Computed values

initially clean α-Al2O3(0001) after 1:2 replacement of oxygen by chlorine (0.7 O nm⁻² replaced), surface area of 1.37 nm² per cell by r²SCAN+rVV10 -> mean Bader charge before the modification (surface Al bonded to 1 Cl of the added atoms) 2.55 e, mean Bader charge after the modification (surface Al bonded to 1 Cl of the added atoms) 2.56 e, mean length of the intact back bonds to O before the modification (surface Al bonded to 1 Cl of the added atoms) 1.687 Å, mean length of the intact back bonds to O after the modification (surface Al bonded to 1 Cl of the added atoms) 1.762 Å
initially bare anatase TiO2(101) surface at an adsorbed HBr coverage of 2.6 nm⁻², surface area of 1.16 nm² per cell by r²SCAN+rVV10 -> mean Bader charge before the modification (surface O bonded to 1 H of the added atoms) -1.04 e, mean Bader charge after the modification (surface O bonded to 1 H of the added atoms) -1.24 e, mean length of the intact back bonds to Ti before the modification (surface O bonded to 1 H of the added atoms) 1.829 Å, mean length of the intact back bonds to Ti after the modification (surface O bonded to 1 H of the added atoms) 1.985 Å
a rearranged form of amorphous SiO2 with OH, after replacing 2.8 OH per nm² by F, 1.45 nm² cell by r²SCAN+rVV10 (remark: one patch of a glass that a learned potential made) -> mean Bader charge before the modification (surface Si bonded to 1 F of the added atoms) 3.35 e, mean Bader charge after the modification (surface Si bonded to 1 F of the added atoms) 3.37 e, mean length of the intact back bonds to O before the modification (surface Si bonded to 1 F of the added atoms) 1.628 Å, mean length of the intact back bonds to O after the modification (surface Si bonded to 1 F of the added atoms) 1.618 Å
restructured β-Ga2O3(010) surface, fluorinated with terminal and bridge-bonded F, onto which 5.8 HF per nm² have been adsorbed, surface area of 1.37 nm² per cell by r²SCAN+rVV10 (remark: a rebuilt layer, which a real surface needn't reach) -> mean Bader charge before the modification (surface O bonded to 1 H of the added atoms) -1.31 e, mean Bader charge after the modification (surface O bonded to 1 H of the added atoms) -1.29 e, mean length of the intact back bonds to Ga before the modification (surface O bonded to 1 H of the added atoms) 1.898 Å, mean length of the intact back bonds to Ga after the modification (surface O bonded to 1 H of the added atoms) 1.888 Å
hydroxylated monoclinic HfO2(-111), with 2.3 terminal OH and 2.3 bridging OH per nm², after adsorbing 0.8 HF per nm², 1.31 nm² cell by r²SCAN+rVV10 -> mean Bader charge before the modification (surface O bonded to 1 H of the added atoms) -1.25 e, mean Bader charge after the modification (surface O bonded to 1 H of the added atoms) -1.24 e
restructured a-Si3N4 with NH2 and NH groups after adsorption of 6.9 HF molecules per nm², surface area of 1.16 nm² per cell by r²SCAN+rVV10 (remark: a rebuilt layer, which a real surface needn't reach; one patch of a glass that a learned potential made) -> mean Bader charge before the modification (lifted surface N bonded to 1 H of the added atoms) -1.54 e, mean Bader charge after the modification (lifted surface N bonded to 1 H of the added atoms) -1.23 e
N-covered Al(111) at a coverage of 14.5 N atoms/nm², starting from the clean surface, surface area of 0.83 nm² per cell by r²SCAN+rVV10 (remark: a rebuilt layer, which a real surface needn't reach) -> mean Bader charge before the modification (lifted surface Al bonded to 3 N of the added atoms) 0.01 e, mean Bader charge after the modification (lifted surface Al bonded to 3 N of the added atoms) 2.47 e, mean length of the intact back bonds to Al before the modification (lifted surface Al bonded to 3 N of the added atoms) 2.820 Å, mean length of the intact back bonds to Al after the modification (lifted surface Al bonded to 3 N of the added atoms) 3.042 Å
rearranged OH-terminated amorphous Ta2O5 after adsorption of 4.7 HF/nm², surface area of 1.27 nm² per cell by r²SCAN+rVV10 (remark: a rebuilt layer, which a real surface needn't reach; one patch of a glass that a learned potential made) -> mean Bader charge before the modification (surface Ta bonded to 1 F of the added atoms) 3.02 e, mean Bader charge after the modification (surface Ta bonded to 1 F of the added atoms) 3.10 e, mean length of the intact back bonds to O before the modification (surface Ta bonded to 1 F of the added atoms) 1.950 Å, mean length of the intact back bonds to O after the modification (surface Ta bonded to 1 F of the added atoms) 1.969 Å
originally bare (10-10) face of wurtzite-type ZnO after uptake of 1.5 HBr molecules per square nanometer, surface area of 1.34 nm² per cell by r²SCAN+rVV10 -> mean Bader charge before the modification (surface Zn bonded to 1 Br of the added atoms) 1.24 e, mean Bader charge after the modification (surface Zn bonded to 1 Br of the added atoms) 1.25 e, mean length of the intact back bonds to O before the modification (surface Zn bonded to 1 Br of the added atoms) 1.888 Å, mean length of the intact back bonds to O after the modification (surface Zn bonded to 1 Br of the added atoms) 1.966 Å
initially bare amorphous InGaZnO4 surface at an adsorbed HBr coverage of 1.7 nm⁻², surface area of 1.16 nm² per cell by r²SCAN+rVV10 (remark: a rebuilt layer, which a real surface needn't reach; one patch of a glass that a learned potential made) -> mean Bader charge before the modification (surface O bonded to 1 H of the added atoms) -1.20 e, mean Bader charge after the modification (surface O bonded to 1 H of the added atoms) -1.23 e, mean length of the intact back bonds to Ga, In before the modification (surface O bonded to 1 H of the added atoms) 1.864 Å, mean length of the intact back bonds to Ga, In after the modification (surface O bonded to 1 H of the added atoms) 1.930 Å
initially bare Ru(10-10), after adsorbing 26.2 O per nm², 0.92 nm² cell by r²SCAN+rVV10 (remark: a rebuilt layer, which a real surface needn't reach; r2SCAN+rVV10's magnetism here may be an artefact) -> mean Bader charge before the modification (surface Ru bonded to 1 O of the added atoms) 0.05 e, mean Bader charge after the modification (surface Ru bonded to 1 O of the added atoms) 0.24 e, mean length of the intact back bonds to Ru before the modification (surface Ru bonded to 1 O of the added atoms) 2.668 Å, mean length of the intact back bonds to Ru after the modification (surface Ru bonded to 1 O of the added atoms) 2.658 Å
Cl-covered Ag(111) at a coverage of 20.8 Cl atoms/nm², starting from the clean surface, surface area of 0.86 nm² per cell by r²SCAN+rVV10 (remark: a rebuilt layer, which a real surface needn't reach) -> mean Bader charge before the modification (lifted surface Ag bonded to 3 Cl of the added atoms) -0.02 e, mean Bader charge after the modification (lifted surface Ag bonded to 3 Cl of the added atoms) 0.45 e, mean length of the intact back bonds to Ag before the modification (lifted surface Ag bonded to 3 Cl of the added atoms) 2.882 Å, mean length of the intact back bonds to Ag after the modification (lifted surface Ag bonded to 3 Cl of the added atoms) 2.914 Å
Si(111), H-capped at every top Si atom, with I in place of 7.8 H per nm², surface area of 1.15 nm² per cell by r²SCAN+rVV10 -> mean Bader charge before the modification (surface Si bonded to 1 I of the added atoms) 0.67 e, mean Bader charge after the modification (surface Si bonded to 1 I of the added atoms) 0.46 e, mean length of the intact back bonds to Si before the modification (surface Si bonded to 1 I of the added atoms) 2.346 Å, mean length of the intact back bonds to Si after the modification (surface Si bonded to 1 I of the added atoms) 2.347 Å
AlN(10-10), with one NH2 on each top Al and one H on each top N, after adsorbing 8.6 HF per nm², surface area of 0.93 nm² per cell by r²SCAN+rVV10 (remark: a rebuilt layer, which a real surface needn't reach) -> mean Bader charge before the modification (surface Al bonded to 1 F of the added atoms) 2.51 e, mean Bader charge after the modification (surface Al bonded to 1 F of the added atoms) 2.54 e, mean length of the intact back bonds to N before the modification (surface Al bonded to 1 F of the added atoms) 1.898 Å, mean length of the intact back bonds to N after the modification (surface Al bonded to 1 F of the added atoms) 1.866 Å
slab of GaN(0001) passivated with OH on ¾ of its uppermost Ga atoms and H2O on the remaining ¼, at an added HF coverage of 1.0 per nm², surface area of 1.05 nm² per cell by r²SCAN+rVV10 (remark: the polar slab has an unscreened field; the starting surface has a lower form) -> mean Bader charge before the modification (surface Ga bonded to 1 F of the added atoms) 1.74 e, mean Bader charge after the modification (surface Ga bonded to 1 F of the added atoms) 1.78 e, mean length of the intact back bonds to N before the modification (surface Ga bonded to 1 F of the added atoms) 1.949 Å, mean length of the intact back bonds to N after the modification (surface Ga bonded to 1 F of the added atoms) 1.941 Å
OH-terminated MgO(111) (initial bridging hydroxyl density 13.1 nm⁻²) with HF adsorbed at a coverage of 8.7 nm⁻², surface area of 0.92 nm² per cell by r²SCAN+rVV10 (remark: a rebuilt layer, which a real surface needn't reach) -> mean Bader charge before the modification (surface Mg bonded to 2 F of the added atoms) 1.75 e, mean Bader charge after the modification (surface Mg bonded to 2 F of the added atoms) 1.76 e, mean length of the intact back bonds to O before the modification (surface Mg bonded to 2 F of the added atoms) 2.081 Å, mean length of the intact back bonds to O after the modification (surface Mg bonded to 2 F of the added atoms) 2.073 Å